DFT results

Task: estimate the HSE06 result for In4SiS4 (space group Cc).
Answer: calculated widest band gap in the vicinity of the Fermi level 1.090 eV and calculated energy separation between the highest filled and lowest empty states 1.090 eV

Task: estimate the r²SCAN+D3(BJ)-ATM result for magnesium cadmium zinc oxide (Mg2CdZn5O8) (space group P3m1).
Answer: calculated widest band gap in the vicinity of the Fermi level 0.652 eV and calculated energy separation between the highest filled and lowest empty states 0.652 eV

Task: estimate the PBEsol+D3 result for magnesium mercury tin phosphide (MgHgSn2P4) (space group I-4).
Answer: calculated widest band gap in the vicinity of the Fermi level 0.636 eV and calculated energy separation between the highest filled and lowest empty states 0.636 eV

Q: What does HSE06 give for a neutral Cu interstitial in GdTlS2 (space group R-3m) (28-atom cell)?
A: The calculated widest band gap in the vicinity of the Fermi level is 1.711 eV, the calculated energy separation between the highest filled and lowest empty states is 0.000 eV, the net spin magnetisation per cell is 50 μ_B and the highest spin magnetic moment among all atomic sites is 6.903 μ_B.